Simulation summary

Crystal  Space group  System  Method  Remark  Result
Pd2AuAg  Pmm2  -  SevenNet-0 (machine-learned potential)  -  G_Hill 24.24 GPa; E_VRH 68.31 GPa; Hill-averaged Poisson ratio 0.409; isotropic aggregate VP 3.507 km/s; shear sound speed (polycrystalline) 1.374 km/s; Debye characteristic temperature from elastic data 181.3 K
wurtzite SiGe  No. 186  -  DFT-PBEsol  -  G_Hill 55.95 GPa; E_VRH 136.7 GPa; ΔE (vs. P3m1 phase) 6.23 meV per atom
BiSnCuAg  No. 156  -  MACE-MPA-0 (machine-learned potential)  -  G_Hill 15.92 GPa; E_VRH 43.31 GPa; elastic stiffness coefficient c11 72.40 GPa; elastic stiffness coefficient c12 46.62 GPa; elastic stiffness coefficient c13 38.72 GPa; elastic stiffness coefficient c33 71.85 GPa
Hf2TiC3  I4/mmm  -  PET-OMat-S (machine-learned potential)  -  G_Hill 164.8 GPa; E_VRH 399.8 GPa; elastic stiffness coefficient c11 448.3 GPa; elastic stiffness coefficient c12 140.2 GPa; elastic stiffness coefficient c13 106.7 GPa; elastic stiffness coefficient c33 483.3 GPa
Co3Fe  Pm-3m  on the lattice of Pt3Fe  EAM (force field)  -  G_Hill 32.46 GPa; E_VRH 85.48 GPa; elastic stiffness coefficient c11 105.4 GPa; elastic stiffness coefficient c12 63.86 GPa; elastic stiffness coefficient c44 43.82 GPa; Hill-averaged Poisson ratio 0.317
ScLuO₂Cl₂  No. 99  -  SevenNet-l3i5+D3(BJ) (machine-learned potential)  doubtful: it relaxed to a cell whose proportions differ from the given one's by over 8%  G_Hill 25.04 GPa; E_VRH 67.29 GPa; elastic stiffness coefficient c11 191.9 GPa; elastic stiffness coefficient c12 78.50 GPa; elastic stiffness coefficient c13 64.97 GPa; elastic stiffness coefficient c33 51.71 GPa
HfTaNb4N6  P3m1  -  MACE-MPA-0 (machine-learned potential)  -  G_Hill 165.2 GPa; E_VRH 432.3 GPa; elastic stiffness coefficient c11 625.5 GPa; elastic stiffness coefficient c12 254.1 GPa; elastic stiffness coefficient c13 223.4 GPa; elastic stiffness coefficient c33 743.6 GPa
B₂AsSb  No. 115  -  DFT-PBEsol  -  G_Hill 103.3 GPa; E_VRH 241.1 GPa; elastic stiffness coefficient c11 269.8 GPa; elastic stiffness coefficient c12 23.00 GPa; elastic stiffness coefficient c13 67.14 GPa